Simulation summary

## Y2Sc4Sn3O2 (yttrium scandium tin oxide) (I4/mmm), (101) slab, 12.8 Å thick
r²SCAN results
work function Φ: 2.93 eV